Simulation summary

Q: What does r2SCAN ΔSCF on r2SCAN+rVV10 geometries give for a surface Ga atom (bonded to 3 N, and to O of the adsorbate; 0.1 Å below the adsorbate-free surface's top heavy atom) beside intact adsorbed hexafluoroacetylacetone (enol) on GaN(10-10) (clean surface) (θ = 1.01 nm⁻²) (remark: its lab check passed, but had no case like this; its calibration, in a metal, may not carry over; at best metastable, as a reacted form is lower)?
A: The core-level Ga 2p3/2 binding energy (from the vacuum level of the adsorbate-free surface, calibrated to one measured line) is 1122.01 eV.